DFT results

## rhombohedral RbScO2 in R-3m
r2SCAN results
theoretical density: 4.60 g/cm³
energy relative to the most stable decomposition products: -22 meV per atom
cohesive energy: 5.53 eV atom⁻¹

## rhombohedral Lu2C in R-3m
PBE results
theoretical density: 9.67 g/cm³
energy relative to the most stable decomposition products: -93 meV per atom
cohesive energy: 5.75 eV atom⁻¹
electronic DOS g(EF): 0.61 per eV per atom

## monoclinic Mg4AsCl5 in C2/m
HSE06 results
calculated bandgap: 2.28 eV

## tetragonal YbSi2 in I41/amd, (103) face
r2SCAN+rVV10 results
surface energy per unit area: 1.18 J m⁻²